At the MS2 level, L12 PtCu3 (ε_biax = -1.2% in the (001) plane) (remark: doubtful) shows a mean Fermi velocity of 5.486 10⁵ m/s. At the DFT-HSE06 level, MgLuScIn (space group F-43m) shows a density of states within about 0.2 eV of the Fermi level of 0.541 states/eV per atom, a mean Fermi velocity of 4.328 10⁵ m/s, a shear modulus (Hill average) of 32.67 GPa, a Young's modulus (Hill average) of 83.20 GPa, an elastic constant C11 of 74.64 GPa and an elastic constant C12 of 54.50 GPa. At the DFT-r2SCAN level, AlB4N5 (space group R3m) shows a lowest optical phonon at the zone centre (negative if imaginary) of 183.9 cm⁻¹, a mean lattice thermal conductivity at 300 K of 190.3 W/(m K), a lattice thermal conductivity across the c axis at 300 K of 246.4 W/(m K) and a mean lattice thermal conductivity at 300 K with a single isotope of each element of 231.8 W/(m K). At the DFT-r2SCAN level, CsRbK4Te2H2 (space group I4/mmm) (-4.5% uniaxial strain along [110], other dimensions held) shows a mean distance to the nearest neighbour of 2.908 Å, a shortest distance from Te to its first shell of neighbours of 3.779 Å and a longest distance from Te to its first shell of neighbours of 3.915 Å.